Simulation summary

When CsLaCdSe3 in Cmcm is calculated with QSGW with the vertex, the band gap by QSGW with the vertex is 3.86 eV and the least direct gap by QSGW with the vertex is 3.86 eV.
We ran QSGW with the vertex on Ga3SiCN3 in Pm, No. 6 and found that its band gap by QSGW with the vertex is 4.35 eV and its least direct gap by QSGW with the vertex is 4.35 eV.